tetragonal Mg$_2$Cd$_3$Te$_5$ in I$\bar{4}$m2 was studied in r²SCAN, where its G$_{Hill}$ equals 13.83 GPa, its E$_{Hill}$ equals 37.10 GPa, its single-crystal elastic constant C11 equals 61.72 GPa, its single-crystal elastic constant C12 equals 22.61 GPa and its single-crystal elastic constant C13 equals 33.41 GPa.

Within SevenNet-l3i5 (machine-learned potential), tetragonal V$_5$ReFe$_4$ in P4/mmm is found to have a G$_{Hill}$ of 37.44 GPa, an E$_{Hill}$ of 105.7 GPa, a single-crystal elastic constant C11 of 272.6 GPa, a single-crystal elastic constant C12 of 187.9 GPa, a single-crystal elastic constant C13 of 165.9 GPa and a single-crystal elastic constant C33 of 231.7 GPa.